First-principles data

| Formula | System | Functional | Remark | Core-level Ti 2p3/2 binding-energy shift (relative to the substrate's own line) [eV] | Initial-state part of the Ti 2p3/2 shift (relative to the substrate's own line) [eV] | Final-state (screening) part of the Ti 2p3/2 shift (relative to the substrate's own line) [eV] |
|---|---|---|---|---|---|---|
| clean (100) surface of TiN | surface Ti atom (bonded to H and 5 N; 0.1 Å above the adsorbate-free surface's top heavy atom) beside reacted tBuCOOH (split into C5H9O2 (on Ti) and H (on Ti)), coverage = 0.86/nm2 | r2SCAN ΔSCF on r2SCAN+rVV10 geometries | its lab check passed, but had no case like this; other products may be lower | 0.29 | 0.22 | 0.07 |